Calculated properties

hybrid DFT (HSE06) run on trigonal silicon carbide (SiC) (P3m1), under biaxial strain of -1.5% in the (10-10) plane finished: calculated smallest direct gap = 3.857 eV [observed: unstrained SiC (3C, F-43m): smallest direct gap 5.8 eV (X5v-X1c critical point transition, assigned with band calculation, reflectivity)]
PET-OMat-S (machine-learned potential) run on trigonal ordered W0.5Mo0.5Al5 (P312) finished: volume = 15.4 Å³ per atom
GW (G0W0@PBE) run on wurtzite magnesium telluride (P63mc) finished: calculated smallest direct gap = 3.527 eV [observed: band gap 3.49 eV (β, wurtzite, direct)]
DFT (LDA) run on monoclinic ordered Sb2Se0.5Te2.5 (C2/m), uniaxially strained by -1.5% along [100] finished: lattice constant a = 19.42 Å, lattice constant b = 4.225 Å, lattice constant c = 7.327 Å, density = 6.702 g/cm³, mean distance to the nearest neighbour = 2.993 Å, shortest distance from Te to its first shell of neighbours = 2.977 Å
DFT-PBE run on hexagonal SbTaC2 (P63mc) (remark: doubtful) finished: volume = 20.4 Å³ per atom
PET-MAD-S 1.6 (machine-learned potential) run on monoclinic WIr3O8 (C2/m) (remark: without LO-TO splitting) finished: top optical phonon = 752 cm⁻¹
DFT-PBE run on Ga3AlP4 (Pmm2) finished: longest distance from Al to its first shell of neighbours = 2.380 Å
DFT-PBEsol run on monoclinic In6P5As (Cm), uniaxially strained by -2% along [001] finished: hole mass (harmonic mean over directions) = 0.085 m_e, energy relative to the unstrained cell = 2.985 meV/atom, uniaxial stress, positive in tension = -1.709 GPa
DFT (LDA) run on InGa3S4 (P3m1) finished: energy of formation = -0.77 eV per atom
DFT-PBE run on monoclinic CoNiAl2 (Pm) finished: density = 5.996 g/cm³, mean distance to the nearest neighbour = 2.478 Å, lattice constant a = 6.444 Å, lattice constant b = 2.866 Å, lattice constant c = 8.142 Å, β of the conventional cell = 108.5 °
DFT-PBEsol run on InLiH2F2 (R3m), at 8 GPa finished: volume = 9.7 Å³ per atom
PBE0 run on trigonal Sn3SeTe2 (P-3m1), at 2 GPa (remark: doubtful: the step to a band edge, which was taken from another method's bands, may not hold here) finished: calculated smallest direct gap = 0.325 eV